Simulation summary

CaMg3(10-11) surface [P6_3/mmc, No. 194], 3.9 Å slab
functional: DFT-HSE06
vacuum work function: 3.1 eV

As2GaIn5Sb4(100) surface [C2, No. 5], 13.4 Å slab
functional: DFT (LDA)
remark: doubtful: the gap is so narrow that the bands may be crossed or inverted
calculated energy gap: 0.1 eV

Cu3Zn [C2/m, No. 12], neutral vacant copper site (Va_Cu) (site 1 of 3), cell size N_atoms = 32
functional: DFT-r2SCAN
electronic density of states near the Fermi level (within about 0.4 eV): 0.258 states/eV per atom

AsHRb2Zn(010) surface [P2_1/m, No. 11], 8.4 Å slab
functional: DFT (LDA)
remark: doubtful: it includes the strain energy of another functional's geometry
surface formation energy: 0.5 J m⁻²